At the a mean-field microkinetic model on rev-vdW-DF2 (worse than guessing on published processes) level, thermal rhodium ALD on Rh(111) with CpRh(ethylene)2 pulsed first and H$_{2}$O$_{2}$ second (doses: 10 Pa for 2 s then 100 Pa for 10 s, with 5 s purges) (remark: this model missed its lab check; depends on steps whose barriers are unknown; the model has no sink for the precursor's carbon, so any that stays limits growth; no growth of Rh, with solid C favoured; that may be false, as this functional puts deposition too far uphill; not yet steady) shows a net per-cycle Rh growth at 100 °C of 0.0056 atoms/nm².
At the LDA on PBEsol geometries level, randomly placed Si atoms on Ti sites in Ti [P6$_{3}$/mmc, #194] (c = 6.2/100 per lattice site) shows a g(E$_{F}$), electronic density of states per atom at the Fermi level of 1.0 states/(eV atom).
At the LAK on r2SCAN geometries level, an In atom (with a share of the trapped electrons; neighbours O at 2.09, 2.12, 2.14 and 2.23 Å; nearest metal In at 2.77 Å; 5.63 Å from the defect) at interstitial H (charge -1; as a hydroxyl; nearest metals Zn at 2.4 Å, Zn at 2.4 Å, Ga at 2.5 Å, In at 2.9 Å and Ga at 2.9 Å) in InGaZnO$_{4}$ (amorphous, low density, 5.53 g/cm³) (remark: such values missed their lab check, which had only other elements; a learned potential made the glass; metals trap two of the electrons, and in HSE06 such forms are almost never as stable as charge +1; includes a lasting rearrangement of the glass) shows a ¹¹⁵In C_Q of 395 MHz and an electric-field-gradient (EFG) asymmetry η of 0.33.
At the r2SCAN with a full core hole level, an O atom (neighbours In at 2.06 Å (which has 5 O), In at 2.09 Å (5 O), In at 2.15 Å (5 O)) in amorphous mixed oxide of indium, gallium and zinc in the atomic proportions 3:1:1 (quenched sample no. 1, free of defects, convolved with a 1 eV broadening function, energies calibrated on the observed peak of ZnO) (remark: such values missed their lab check; a learned potential made the glass) shows an O K-edge absorption onset at a cross section of 0.25 Mb of 531.62 eV, a centroid energy of the O K-edge absorption spectrum between 528 and 548 eV of 538.06 eV, a X-ray absorption peak energy E$_{p}$ (O K edge, 1st of 2 peaks) of 535.9 eV and an O K-edge XAS peak position (peak 2 of 2) of 540.7 eV.
According to ωB97M-V//ωB97X-D3(BJ), the gas-phase dissociation Ru(PhEt)(C4H6)⁺ → Ru(PhEt)⁺ + 1,3-C4H6 (PhEt: ethylbenzene, ligand: butadiene) (remark: not checked against measurements) has a dissociation energy at 0 K of 3.26 eV.
At the transition-state theory on ωB97M-V//r2SCAN+rVV10 level, 3-hexyne adsorbed on SiOCH, modeled as methylated amorphous SiO$_{2}$ with 2.8 Si-CH$_{3}$ and 1.4 OH per nm² (cell footprint 1.45 nm²) (remark: not checked against measurements; one patch of a glass that a learned potential made; the slab may have a lower form) shows an Arrhenius activation energy for molecular desorption (250 °C) of 0.68 eV, a log10 of the rate coefficient for molecular desorption in s⁻¹ at 150 °C of 8.5, a log10 of the rate coefficient for molecular desorption in s⁻¹ at 250 °C of 10.0, a log10 of the rate coefficient for molecular desorption in s⁻¹ at 350 °C of 11.1 and a log10 of the rate coefficient for molecular desorption in s⁻¹ at 450 °C of 11.8.
At the ωB97X-D3(BJ) level, gaseous HfF4(PMe3)⁺ (doublet, cation of: tetrafluoro(trimethylphosphine)hafnium) shows a maximum Hirshfeld spin population ρ$_{s}$(F) of 0.02 and a Hirshfeld α − β electron population of the P(CH₃)₃ ligand of 0.88.
At the ωB97M-V//ωB97X-D3(BJ) level, gaseous Mn(O2CH) (name: (formato)manganese) (remark: not checked against measurements) shows a vertical IE of 7.43 eV, an adiabatic ionization energy of 7.21 eV, an electron affinity (vertical) of 0.90 eV, an adiabatic electron affinity (AEA) of 1.03 eV and a vertical detachment energy of the anion of 1.39 eV.
According to harmonic transition-state theory on r2SCAN+rVV10//rev-vdW-DF2, the reaction CH$_{3}$C(CH$_{2}$)CH$_{2}$* + O* → CH$_{3}$C(CH)CH$_{2}$* + OH* on the Mo(321) surface (remark: the same calculation in rev-vdW-DF2 missed its lab check on barriers) has a log10(k$_{f}$/s⁻¹) at 200 °C, per site at unit coverages of -0.8, a log10(k$_{f}$/s⁻¹) at 300 °C, per site at unit coverages of 1.5, a log10(k$_{f}$/s⁻¹) at 400 °C, per site at unit coverages of 3.1 and a log₁₀(k_−1/s⁻¹), reverse step, per site with θ = 1 for each reacting adsorbate, T = 300 °C of 5.7.
At the ωB97M-V//ωB97X-D3(BJ) level, gaseous Ru(O2CH)2 (name: bis(formato)ruthenium) (remark: not checked against measurements) shows a vertical IE of 8.90 eV, an adiabatic ionization energy of 8.70 eV and an electron affinity (vertical) of 1.27 eV.
According to PBEsol ΔSCF on r2SCAN+rVV10 geometries, a Br atom (bonded to Hf; one of 4 alike) of intact adsorbed HfBr4 on amorphous Si3N4 with 4.3 NH2 and 4.3 NH per nm² (coverage 0.86 per nm²) (remark: its lab check passed, but had no case like this; one small patch, and a learned potential made the glass; the surface is metastable, as it has a lower form; at best metastable, as a reacted form is lower) has a Br 3d5/2 core-level binding energy (CLBE, from the surface's pre-adsorption vacuum level, aligned to one measured peak) of 72.70 eV.
At the HISS level, interstitial F in amorphous In-Ga oxide (In:Ga = 1:5) (at a site where it rests at charge -1 as a fluoride ion, with F bonded to Ga at 1.98 Å, Ga at 2.01 Å, Fermi level at the conduction band minimum, against ½F2) (remark: a learned potential made the glass; not checked against measurements; one site in one model) shows a formation energy in charge state -1 of -3.85 eV.